crystal & space group & system & theory & result \\
\hline
rock-salt ZrN & - & - & DFT-PBEsol & electronic density of states near the Fermi level (within about 0.2 eV) 0.324 states/eV per atom; mean magnitude of the group velocity on the Fermi surface 10.42 10⁵ m/s; relative energy E_rel (reference: P63/mmc structure) -47.77 meV atom⁻¹ \\
ScTaGe4 & F222 & +1.6% uniaxial strain along [100] & DFT-PBEsol & electronic density of states near the Fermi level (within about 0.2 eV) 0.354 states/eV per atom \\